{"formula": "rhombohedral SnZrBr6(11-20) slab", "sg": "R-3", "case": "10.2-Å-thick slab", "xc": "r2SCAN+D3(BJ)-ATM", "E_surf [J m⁻²]": 0.23}